First-principles data

r2SCAN run on AuGa (Cmcm) finished: distance between the nearest gold and gallium atoms = 2.60 Å
r2SCAN run on Sc3Co7Ni2 (R-3m) finished: shortest Co–Co bond length = 2.38 Å, distance between the nearest cobalt and nickel atoms = 2.42 Å, distance between the nearest scandium and cobalt atoms = 2.76 Å, distance between the nearest scandium and nickel atoms = 2.76 Å
r2SCAN run on Au4Zn3In (Pmma) finished: distance between the nearest gold and zinc atoms = 2.72 Å, distance between the nearest gold and indium atoms = 2.87 Å
r2SCAN+rVV10 run on RbK2AgBr5 (Cmc2_1) finished: distance between the nearest silver and bromine atoms = 2.62 Å, distance between the nearest potassium and bromine atoms = 3.24 Å, distance between the nearest rubidium and bromine atoms = 3.36 Å
r2SCAN+rVV10 run on Ag2CuSnSe3S (Cm) finished: distance between the nearest copper and sulfur atoms = 2.25 Å, distance between the nearest copper and selenium atoms = 2.39 Å, distance between the nearest tin and sulfur atoms = 2.44 Å, distance between the nearest silver and sulfur atoms = 2.48 Å
r2SCAN+rVV10 run on SrYBi (I4/mmm) finished: distance between the nearest yttrium and bismuth atoms = 3.32 Å, distance between the nearest strontium and bismuth atoms = 3.46 Å
r2SCAN run on Hf4Co2AsP (Pm) finished: distance between the nearest cobalt and phosphorus atoms = 2.32 Å, distance between the nearest cobalt and arsenic atoms = 2.40 Å, distance between the nearest hafnium and cobalt atoms = 2.61 Å
r2SCAN run on ZrZnIn (Cmmm) finished: distance between the nearest zirconium and zinc atoms = 2.90 Å, distance between the nearest zinc and indium atoms = 2.99 Å
r2SCAN run on Ir3Zn5 (Cmmm) finished: distance between the nearest iridium and zinc atoms = 2.57 Å
r2SCAN run on Mg5Au2Ga (Pbam) finished: distance between the nearest magnesium and gallium atoms = 2.74 Å, distance between the nearest magnesium and gold atoms = 2.79 Å
r2SCAN run on Na3Ca2AmO6 (C2/m) finished: distance between the nearest americium and oxygen atoms = 2.14 Å, distance between the nearest calcium and oxygen atoms = 2.35 Å, distance between the nearest sodium and oxygen atoms = 2.43 Å
r2SCAN+rVV10 run on KPb2LaCl8 (Pmmm) finished: distance between the nearest lead and chlorine atoms = 2.84 Å, distance between the nearest lanthanum and chlorine atoms = 2.89 Å, distance between the nearest potassium and chlorine atoms = 3.08 Å